DFT results

Formula & Space group & Theory & Remark & Highest Γ-point phonon frequency [cm⁻¹] \\
\hline
MoAsP & C2/m & PET-OMAD-S (machine-learned potential) & without LO-TO splitting & 375 \\